PBE0-D3(BJ) gives gaseous YCl2(OiPr) a r(Y-Cl) between the central atom and the ligand of 2.467 Å, a r(Y-O) between the central atom and the ligand of 1.967 Å, an IAO charge on the central Y of 1.35 e and a QTAIM charge on the central Y of 2.18 e.
CCSD(T)//ωB97X-D3(BJ) predicts that electron ionization of gaseous Mn(CO)2 with neutral loss of Mn(CO) to leave CO⁺ and 2 free electrons (remark: not checked against measurements; some of this molecule's thresholds have a large triples correction; spin-contaminated; a ligand is only loosely held, with no true bond) has a 0 K thermochemical threshold energy of 14.19 eV.
LAK on r²SCAN geometries gives an O atom (bonded to 3 In and 1 Ga at 1.90 to 2.32 Å) in a-InGaZnO (In:Ga:Zn = 2:1:1) (defect-free, melt-quenched sample 5) (remark: such values missed their lab check; a learned potential made the glass; the sign means little, as η is near 1) a ¹⁷O QCC (C_Q) of -1.46 MHz.
RPBE + defect scattering theory predicts that P at the Si position in NbSi2 (niobium disilicide) (space group P6222, #180) (remark: not checked against measurements) has a Δρ0,avg/c in the dilute limit of 4.38 μΩ cm per at.%.
r2SCAN meta-GGA predicts that Si on N's site in NbN (space group P-6m2) has a net Bader charge of silicon of -0.59 e, a magnetic moment on the Si atom of 0.0 μ_B, a trace of the relaxation volume tensor of 11.7 Å³, a d_min(Si-Nb) of 2.35 Å and a d_min(Si-N) of 2.93 Å.
GGA-PBEsol gives wurtzite Al0.83Sc0.17N with Gd on 12.5% of the cation sites (stress-free, one quasi-random Al34Sc8Gd6N48 cell, uniform polarization reversal through the layered hexagonal structure) a Psp (half the switching charge along c) of 110.4 μC/cm².
binary-encounter-Bethe (BEB) theory on Hartree-Fock orbitals with an ωB97M-V threshold gives gaseous CF2 (name: difluorocarbene) (remark: not checked against measurements) a total electron impact ionisation cross-section at 15 eV of 0.164 Å², a total electron impact ionisation cross-section at 20 eV of 0.465 Å², a total electron impact ionisation cross-section at 30 eV of 1.42 Å², a total electron impact ionisation cross-section at 50 eV of 2.64 Å², a total electron impact ionisation cross-section at 70 eV of 3.19 Å² and a total electron impact ionisation cross-section at 100 eV of 3.46 Å².
PBE0-D3(BJ)/SMD//B3LYP-D4 gives the breaking of the Si-N bond in a cluster model of SiCN, Si(OH)3-NHCH3, on reaction with OH⁻ in the aqueous phase (3 extra explicit H2O, [etchant] = 1 M, associative pathway) (remark: this method missed its lab check; the change with temperature is unreliable; ωB97M-V's Si-N barriers are far below those from measured etch rates) a log10 of the reaction rate per bond in 1/s from the Eyring equation at 80 °C with 1 M etchant of 4.3.
r²SCAN+rVV10 predicts that isolated W(ads) on biaxially strained Mo(110) (ε = −1.5%, compressive) (remark: not checked against measurements) has a hopping diffusion barrier E_hop along the lowest-barrier direction of 0.707 eV.
r²SCAN+rVV10 gives the reaction O-H* + AlEt3 → O-AlEt2* + C2H6 (first ligand exchange) on amorphous Ta2O5 with 4.7 OH/nm² (A = 1.27 nm² per surface cell) (remark: one patch of a glass that a learned potential made) a Bader partial charge of the reacting hydrogen atom at the transition state of 0.51 e, a Bader partial charge of the reacting aluminum atom at the transition state of 2.42 e and a Bader partial charge of the reacting carbon atom at the transition state of -0.64 e.
optB88-vdW//rev-vdW-DF2 gives the Ta(CH3O)4N adsorbate on an ε-TaN(10-11) slab with N termination (remark: the same calculation in rev-vdW-DF2 missed its lab check) an E_f [Ta(s)/CH4(g)/H2O(g)/NH3(g)/H2(g) references] of -4.03 eV.
HSE06 on r²SCAN geometries gives an O atom (bonded to 3 In and 1 Zn; 3.94 Å from the defect) at interstitial H (charge -1; as a hydroxyl; nearest metals In at 2.6 Å, Zn at 2.7 Å, In at 2.8 Å, Zn at 2.8 Å and Zn at 2.9 Å) in amorphous In-Zn mixed oxide with a molar In-to-Zn ratio of 1:2 (remark: such values missed their lab check; a learned potential made the glass; metals trap two of the electrons, and in HSE06 such forms are almost never as stable as charge +1; includes a lasting rearrangement of the glass) a ¹⁷O QCC (C_Q) of -3.06 MHz.
optB88-vdW//r²SCAN+rVV10 predicts that Hf(NO3)4 adsorbed on a full inhibitor layer of bis(dimethylamino)dimethylsilane (bound by SiMe2(NMe2)2 + H* → SiC4H12N* + C2H7N; 2.1 per nm²), less one molecule per cell, on amorphous SiO2 with 4.1 OH/nm² (A = 1.45 nm² per cell) (remark: not checked against measurements; one patch of a glass that a learned potential made; the reference layer relaxed to a lower form; the slab has a lower form) has a non-dissociative adsorption energy (negative if bound) of -1.10 eV.
r²SCAN+rVV10 predicts that the reaction Al-O + HF → Al-F + H-O of one molecule with one Al-O bond in Al2SiO5 glass (attack at the Al of one AlO4 unit, on a typical 1.8 Å bond whose leaving O is linked to 1 Si and 2 Al at 92° and 138° to it) (remark: a learned potential made the glass) has a ΔE_ZPE for the reaction (starting from the free gas and the empty glass) of 0.10 eV.
TASK gives V_O + H near the interface of a-HfO2 on a-InGa3Zn2O8 (2.5 Å into the a-InGa3Zn2O8 from interface 1) (remark: one site in one model; the glass itself may hold the carrier; the passivant doesn't stay bonded at the defect; includes a wider rearrangement of the stack; the same calculation in HSE06 missed its lab check) a +3/+1 trap level above the valence band edge of amorphous InGa3Zn2O8 of 2.21 eV.
optB88-vdW//rev-vdW-DF2 predicts that the reaction Al(CH3CH(CH2)CH3)(N(CH3)2)* → Al(N(CH3)2)* + CH3CH(CH2)CH3* on Al-terminated γ-TiAl(110) (remark: this method puts whole depositions too far uphill) has a reaction energy relative to isolated adsorbed species, without coadsorbate interactions of 0.87 eV.
ωB97M-V/SMD//B3LYP-D4 predicts that the cleavage of the Al–N bond by aqueous F⁻ in the Al(OH)2(H2O)-NHAl(OH)2(H2O) cluster model of AlN (1 M etchant, 3 more waters treated explicitly, bond from the metal to the incoming group forms first) (remark: this method missed its lab check; includes the metal's uptake of water; the metal may hold too few waters; forms with a further bridge, which can be much lower, were left out) has a free energy of the pre-reaction complex with respect to the isolated reactants at 25 °C of -0.5 kJ mol⁻¹, a ΔG_TS1 vs. isolated reactants (Al–F bond making plus 2 H transfers, T = 25 °C) of 28.1 kJ mol⁻¹, a Gibbs free energy of the intermediate (bond intact, new non-water ligand on the metal) relative to the separated reactants at 25 °C of -34.3 kJ mol⁻¹, a Gibbs free energy of TS2 (Al–N bond cleavage) relative to the separated reactants at 25 °C of 17.2 kJ mol⁻¹ and a product-complex free energy at 25 °C, referenced to the free reactants of -68.0 kJ mol⁻¹.
r²SCAN+rVV10 predicts that an O atom (bonded to B and C; one of 3 alike) of gaseous triethoxyborane (B(OEt)3) (one molecule in free space) has an interatomic distance between bonded O and B atoms of 1.37 Å and an interatomic distance between bonded O and C atoms of 1.43 Å.
RPBE//rev-vdW-DF2 gives the dissociation step *CHC → *CH + *C on the (111) facet of Pt an ETS − EIS, with the adsorbed reactant as initial state of 0.81 eV.
r²SCAN+rVV10 predicts that tetrakis(dimethylamido)hafnium adsorbed on a full inhibitor layer of benzenethiol (bound by PhSH → C6H5S* + ½ H2; 5.4 per nm²), less one molecule per cell, on clean (111) surface of copper (A = 1.48 nm² per cell) (remark: not checked against measurements) has a non-dissociative adsorption energy (negative if bound) of -0.67 eV.
PBE0-D3(BJ)/SMD//B3LYP-D4 predicts that the aqueous cleavage of the Si-O bond of Si(OSiH3)2(CH3)-OSiH3 (a cluster model of a low-k organosilicate) by HF with H3PO4 (3 further explicit waters, etchant at 1 mol/L, its parts already together, associative path) (remark: this method missed its lab check; in ωB97M-V/SMD it lies below a neighboring minimum, so is no barrier from that side) has a free energy of the second transition state (2 hydrogen transfers) with respect to the isolated reactants at 25 °C of 63.4 kJ mol⁻¹.
optB88-vdW//rev-vdW-DF2 predicts that adsorbed SiH2Cl2 on the silicon-terminated (210) surface of TiSi (indexed with b < c < a) (remark: the same calculation in rev-vdW-DF2 missed its lab check) has an E_ads (negative if bound) of -1.44 eV and a formation energy relative to HCl(g), SiH4(g) and H2(g) of -3.09 eV.
CCSD(T)//ωB97X-D3(BJ) predicts that dissociative attachment of a free electron to an isolated BH molecule producing B and H⁻ (remark: not checked against measurements) has a 0 K thermochemical threshold energy of 2.78 eV.
HSE06 hybrid DFT predicts that oxygen vacancy (V_O) close to the interface between amorphous HfO2 and amorphous InGaZn4O7 (with the Fermi level at the a-InGaZn4O7 VBM and O2 molecules as reference state, 2.0 Å into a-InGaZn4O7 from interface 2, bonds to 1 gallium, 1 indium and 2 zinc) (remark: one site in one model; includes a wider rearrangement of the stack; not converged with the cell's size; not checked against measurements) has an E_f (q = +1) of 1.81 eV.
r²SCAN ΔSCF on r²SCAN+rVV10 geometries gives an F atom (bonded to Cl; accepting an H bond from N; one of 3 alike) of intact adsorbed ClF3 on β-Si3N4 (0001) facet functionalized with NH2 at 6.0/nm² and NH at 6.0/nm² (0.67 nm⁻² coverage) (remark: its lab check passed, but had no case like this; at best metastable, as a reacted form is lower; less sure, as electrons probably drifted into a level that the hole pulls down) a binding energy Eb of the fluorine 1s level with respect to the vacuum level of the surface without adsorbates (calibrated to one measured line) of 688.01 eV.
r2SCAN meta-GGA predicts that polar orthorhombic (Pca21) ZrO2 with La on 6.25% of the cation sites and compensating vacancies on 1.56% of the O sites (stress-free, one quasi-random Zr30La2O63 cell) (remark: not checked against measurements) has an average ion-clamped dielectric constant ε∞ of 4.98.
r²SCAN with HSE06 band edges gives S at the O position in t-zirconium dioxide (chemical potentials referenced to the elemental phases) (remark: not checked against measurements) an E_form (EF at midgap) of 5.53 eV and a stable charge state q at midgap EF of 0.00 e.
r2SCAN meta-GGA gives the polar Pca2₁ phase of HfO2 with 6.25 cat.% Al and compensating vacancies on 1.56% of O sites ((001) film, 0% biaxial strain, Hf30Al2O63 SQS cell, homogeneous polarization switching via Pbcm with O crossing the cation planes) (remark: the same calculation in r2SCAN+rVV10 missed its lab check; real films switch at far lower fields) a forward intrinsic coercive field (maximum-slope estimate from the switching path) of 20.2 MV/cm and an intrinsic coercive field from max. dE/dP along the path, backward switching of 16.8 MV/cm.
r2SCAN meta-GGA gives an In atom (neighbours O at 2.08, 2.13, 2.18, 2.28, 2.29 and 2.30 Å; nearest metal In at 3.26 Å; 4.43 Å from the defect) at an O vacancy (charge +1; the missing O was bonded to 2 In and 2 Ga; nearest metals Ga at 1.8 Å, Ga at 2.2 Å, In at 2.5 Å, In at 2.6 Å and In at 3.6 Å) in amorphous In-Ga oxide (In:Ga = 3:1) (remark: a learned potential made the glass; it may ionize in a larger cell; this form is never the stable one in HSE06) a s-orbital spin population in the atom's PAW sphere of 0.003 electrons, a p-electron spin moment of the atom within its PAW sphere of 0.001 electrons and an atomic d spin population ρd within the PAW radius of 0.000 electrons.
harmonic transition-state theory on r²SCAN+rVV10//rev-vdW-DF2 predicts that the elementary step COOH* → CO* + OH* on Si-terminated PtSi(011) (b < a < c setting) (remark: the same calculation in rev-vdW-DF2 missed its lab check on barriers) has a log10 of the forward rate constant in s⁻¹ at 200 °C of 5.7, a log10 of the forward rate constant in s⁻¹ at 300 °C of 6.9, a log10 of the forward rate constant in s⁻¹ at 400 °C of 7.7 and a lg(k_rev/s⁻¹) at 300 °C, site-normalised, unit coverages of -2.7.
optB88-vdW//rev-vdW-DF2 gives the surface step AlH3Cl* + RuCl3* → RuHCl3* + AlH2Cl* on the aluminum-terminated (100) face of RuAl (remark: the same calculation in rev-vdW-DF2 missed its lab check; a bond is so stretched that an adsorbate may be little more than its pieces; the barrier may be far too high, as the path may not begin at the reactant's lowest pose; no saddle was found on the path) a barrier along the proposed path, relative to the separately adsorbed reactants of 0.77 eV.
RPBE gives the Σ51 [1-10](117) symmetric tilt boundary in a bicrystal of fcc rhodium (remark: the same calculation in r2SCAN missed its lab check) an EGB of 1.290 J/m2.